First-principles data

Compound & Symmetry & Functional & Remark & Result & measured \\
\hline
Nb2Ge & No. 129 & HSE12s & - & calculated band gap 0.00 eV & Nb2Ge (phase not stated): band gap 0 eV (a metal, no gap) \\
Na2POF5 & No. 44 & DFT-PBEsol & - & calculated smallest direct gap 4.714 eV & - \\
Ta2NbIr & No. 131 & DFT (LDA) & doubtful: it includes the strain energy of another functional's geometry & formation energy -0.44 eV per atom & - \\
ordered Hg0.75Zn0.25S & No. 121 & DFT-PBEsol & - & lowest optical phonon at the zone centre (negative if imaginary) 29.23 cm⁻¹ & - \\